Simulation summary

Crystal & Symmetry & Case & Functional & Remark & Result \\
\hline
clean ruthenium (0001) surface & - & reaction TaCl5 → TaCl4* + Cl* at a full inhibitor layer of aniline (bound by aniline → C6H6N* + ½ H2; 1.9 per nm²), less one molecule per cell,, surface cell area 1.57 nm² & r2SCAN+rVV10 & - & Bader charge of the reacting Ru atom at the transition state 0.12 e; Bader charge of the reacting Ta atom at the transition state 1.92 e; Bader charge of the reacting Cl atom at the transition state -0.56 e \\
oxygen vacancy in amorphous In$_2$O$_3$ & - & average of all samples & r2SCAN + transition-state theory & a learned potential made the glass; not checked against measurements & log10 of the defect's diffusivity in cm²/s (charge +2, at 100 °C) -16.1; log10 of the defect's diffusivity in cm²/s (charge +2, at 200 °C) -13.0; log10 of the defect's diffusivity in cm²/s (charge +2, at 300 °C) -11.0; log10 of the defect's diffusivity in cm²/s (charge +2, at 400 °C) -9.6 \\
clean copper (111) surface & - & reaction RuO4 → RuO3* + O* at a full inhibitor layer of butanoic acid (bound by nPrCOOH → C4H7O2* + ½ H2; 6.1 per nm²), less one molecule per cell,, 1.48 nm² supercell, gas pressure 10 Pa & transition-state theory on optB88-vdW//r2SCAN+rVV10 & not checked against measurements; from a constrained structure, not a true saddle; the adsorbed precursor is ionized, so this holds only at about one per cell; the inhibitors move aside, over an unknown barrier; the rate leaves out the wait in a deeper state, so may be far too fast; the top may be a constrained point on the way into the layer; with estimated vibrations & Arrhenius activation energy of the reaction from the adsorbed state (250 °C) 0.29 eV; log10 of the rate constant of the reaction from the adsorbed state in s⁻¹ (250 °C) 9.2 \\
near-interface regular Zn–O bond, a-HfO$_2$ on a-InGaZnO$_4$ & - & 0.4 Å into the amorphous HfO2 from interface 1, total charge 0, reaction: Zn-O + H2O → Zn-OH + H-O & r2SCAN+rVV10 & one path at one site in one model; not checked against measurements & forward barrier 1.35 eV; reverse barrier 1.49 eV; reaction energy (final less initial state) -0.14 eV \\
initially bare Mo(100), after adsorbing 10.1 S per nm² & - & reaction 1/2 S2(g) → S(surface), 0.79 nm² cell & rev-vdW-DF2//r2SCAN+rVV10 & r2SCAN+rVV10 missed its lab check; r2SCAN+rVV10's magnetism here may be an artefact & mean reaction energy (from zero up to this coverage) -3.59 eV; mean reaction energy (from 7.6 per nm² up to this coverage) -3.16 eV \\
Ga–O bond cleavage in Ga(OH)$_2$(H$_2$O)-OGa(OH)$_2$(H$_2$O) (a cluster model of Ga$_2$O$_3$) by HF$_2$⁻ in aqueous solution & - & with 3 extra explicit water molecules and 1 M etchant, route where the new group first attaches to the metal & ωB97M-V/C-PCM//B3LYP-D4 & this method missed its lab check; the change with temperature is unreliable; rough, as its top isn't a saddle; the metal has fewer neighbors than in many solids, so may react far more easily than its film; the metal may hold too few waters; ωB97M-V's barriers on metals are below measured ones; forms with a further bridge, which can be much lower, were left out & log10 of the Eyring rate per bond in s⁻¹ (80 °C, 1 mol/L of etchant) 9.2 \\
unimolecular gas-phase decomposition of Rh(C$_2$H$_4$) to Rh + C$_2$H$_4$ & - & - & r2SCAN-D4//ωB97X-D3(BJ) & not checked against measurements; a ground state's spin is unsure; an atom's spin-orbit lowering may be too small & bond dissociation energy at 0 K 1.91 eV \\
Ga$_2$O$_3$ (amorphous) & - & O atom (neighbours Ga at 1.85 Å (which has 5 O), Ga at 1.95 Å (5 O), Ga at 2.02 Å (5 O); H at 2.28 Å; 2.28 Å from the defect) at interstitial H (charge 0; as unbonded H; nearest metals Ga at 2.4 Å, Ga at 2.4 Å, Ga at 2.5 Å, Ga at 2.7 Å and Ga at 3.0 Å) & LAK on r2SCAN geometries & a learned potential made the glass; this form is never the stable one in HSE06 & net s spin on the atom (in its PAW sphere) 0.004 electrons; net p spin on the atom (in its PAW sphere) 0.072 electrons \\
amorphous In-Ga-Zn oxide (In:Ga:Zn = 5:1:3) & - & O atom (of a hydroxyl; neighbours In at 2.09 Å (which has 6 O), In at 2.15 Å (6 O); H at 1.002 Å; 1.0 Å from the defect) at interstitial H (charge +1; as a hydroxyl; nearest metals In at 2.5 Å, In at 2.5 Å, In at 3.0 Å, In at 3.0 Å and In at 3.0 Å) & HSE06 ΔSCF on r2SCAN geometries & a learned potential made the glass; without the cell's charged background, about 0.2 eV higher per unit of positive charge & core-level O 1s binding-energy shift (relative to its element's mean in the defect-free film) 0.78 eV \\
a 4-atom Ir cluster on α-cristobalite SiO2(101) with 4.9 F per nm² & - & lowest form found, unreacted with the surface & r2SCAN+rVV10 & this method missed its lab check; an atom lies within the surface; rests on an intact structure that is metastable against reacting with the surface & binding energy per atom against isolated adatoms (positive if bound) 2.75 eV; energy to detach one atom as an isolated adatom 4.15 eV \\
antifluorite diiridium phosphide & - & r2SCAN-relaxed structure & r2SCAN + Boltzmann transport with a constant mean free path & this method missed its lab check; the lattice has imaginary phonons at 295 K in one or more functionals & ordinary weak-field Hall coefficient at 295 K (negative if electron-like) 2.25 ×10⁻¹⁰ m³/C \\
SiO2 on relaxed Si0.75Ge0.25(001) & - & Si atom (bonded to 3 O at 1.61 to 1.63 Å and 1 Ge at 2.40 Å; 0.8 Å into the amorphous SiO2 from the interface) in a stack & PBEsol ΔSCF on HSE06 geometries & atoms' shifts narrowly missed their lab check; one small model of the interface; the alloy is an ordered stand-in; the frozen core made Si's shifts 12% too large in test molecules; includes this model's interface dipole & core-level Si 2p binding-energy shift (relative to the mean line inside the Si0.75Ge0.25) 2.53 eV; initial-state part of the Si 2p shift (relative to the mean line inside the Si0.75Ge0.25) 1.31 eV; final-state (screening) part of the Si 2p shift (relative to the mean line inside the Si0.75Ge0.25) 1.22 eV \\
S in place of one Al atom in the top plane of the Al-terminated Al3Ti(110) surface & - & - & rev-vdW-DF2 & this method missed its lab check on pure metals & substitution energy (S taken from gaseous H2S minus H2, Al returned to solid Al) -1.22 eV \\
amorphous In-Zn oxide (In:Zn = 1:3) & - & nearest metal to an H on metal at interstitial H (charge -1) & r2SCAN ΔSCF & not checked against measurements; a learned potential made the glass; some sites include a lasting rearrangement of the glass; most sites probably have a lower form & scatter (1σ) of the core-level Zn 2p binding-energy shift (over 15 sites where that is Zn) 0.20 eV \\
single Co atom on freestanding pristine monolayer 1H-NbS$_2$ & - & - & rev-vdW-DF2 & the same calculation in r2SCAN+rVV10 missed its lab check & binding energy (at its deepest site, against the free atom, positive if bound) 4.61 eV; energy relative to the free atom (at the transition state for passing through) -2.68 eV; energy relative to bulk Co (at its deepest site) 0.56 eV; energy relative to bulk Co (at the transition state for passing through) 2.49 eV \\
electron-induced ion-pair dissociation of gaseous Fe(C$_2$H$_4$)(CO)$_3$ into CO⁺ and Fe(C$_2$H$_4$)(CO)$_2$⁻ & - & - & r2SCAN-D4//ωB97X-D3(BJ) & not checked against measurements; a ground state's spin is unsure & thermochemical threshold energy at 0 K 13.53 eV \\
indium(III) antimonide-I & - & copper at the indium position & DD-RSH-CAM & a further charge may be stable; a charge may not be stable; this method missed its lab check & lowest stable charge -2 e \\
splitting of surface-bound C$_2$H$_2$ into 2 surface-bound CH fragments on iridium(111) with a pre-existing carbon coverage of 3.9 atoms per nm² & - & supercell area of 1.03 nm² & harmonic transition-state theory on optB88-vdW//rev-vdW-DF2 & the same calculation in rev-vdW-DF2 missed its lab check on clean surfaces' barriers; the search may have missed a lower arrangement of the layer; the barrier may be far too high, as the top wasn't joined to the reactant; any barrier to entering the layer is left out; no saddle, as the path falls straight to the products & log10 of the reaction probability per collision from the gas (300 °C, if the layer doesn't block it) 0.0 \\
polar orthorhombic (Pca21) HfO2 with In on 18.8% of the cation sites and compensating vacancies on 4.69% of the O sites & - & stress-free, one quasi-random Hf26In6O61 cell, uniform polarization reversal with oxygen crossing the cation planes, through Pbcm & DFT (PBEsol) & the same calculation in r2SCAN+rVV10 missed its lab check; real films switch at far lower fields & intrinsic coercive field from the path's steepest slope (forward) 25.2 MV/cm; intrinsic coercive field from the path's steepest slope (backward) 18.7 MV/cm \\
cubic STO & Pm$\bar{3}$m, no. 221 & molybdenum at the titanium position & r2SCAN with HSE06 band edges + a polaron self-interaction correction & a charge may not be stable; such peaks were too low in GaN & emission peak if radiative (hole capture at charge +1) 1.78 eV \\
wurtzite aluminum nitride & P6$_3$mc, no. 186 & tantalum in an interstitial position, direction-averaged, q = +5, n$_{def}$ = 1e20 cm⁻³, carrier-phonon scattering not included & PBEsol (partly with r2SCAN force constants) + T-matrix and Boltzmann transport & the same calculation in r2SCAN missed its lab check on dopants that give free carriers; the defect's scattering is probably a little low & lattice thermal conductivity at 300 K (with only the defect's force-constant change, as if it had no mass) 111 W/(m K) \\
amorphous InGaZnO_x (In/Ga/Zn molar ratio 2/1/1) & - & In atom (with a share of the trapped electrons; neighbours O at 2.17, 2.18 and 2.44 Å; H at 2.10 Å; nearest metal In at 3.03 Å; 1.89 Å from the defect) at an O vacancy holding one H (charge -1; as H on metal; the missing O was bonded to 2 In and 1 Ga; nearest metals In at 1.9 Å, Ga at 2.1 Å, In at 2.3 Å, Zn at 2.7 Å and Zn at 3.2 Å) & HSE06 ΔSCF on r2SCAN geometries & not checked against measurements; a learned potential made the glass; it may ionize in a larger cell; metals trap two of the electrons, and in HSE06 such forms are almost never as stable as charge +1; without the cell's charged background, about 0.2 eV higher per unit of positive charge & core-level In 3d binding-energy shift (relative to its element's mean in the defect-free film) -0.47 eV \\
gas-phase reaction OCHNCO → NCHO + CO & - & - & a collision-limit estimate on CCSD(T)//PBE0-D3(BJ) with Lindemann falloff & not checked against measurements; the products need a change of spin & log10 of an upper bound on the rate constant in s⁻¹ (300 °C, in 100 Pa of N2) -15.3 \\
amorphous InGaZnO_x (In/Ga/Zn molar ratio 1/2/1) & - & Zn atom (bonded to 4 O; 3.23 Å from the defect) at an O vacancy holding one H (charge +1; as H on metal; the missing O was bonded to 3 Ga; nearest metals Ga at 1.7 Å, Ga at 2.7 Å, Zn at 3.2 Å, Ga at 3.3 Å and Zn at 3.5 Å) & HSE06 on r2SCAN geometries & such values missed their lab check; a learned potential made the glass & quadrupole coupling C_Q of ⁶⁷Zn 25.6 MHz \\